Simulation summary

PET-MAD-S 1.6 (machine-learned potential) gives Cd1 S2 Te2 Zn3 (Amm2) (Imm2 ordered phase) a volume per atom of 25.3 Å³/atom.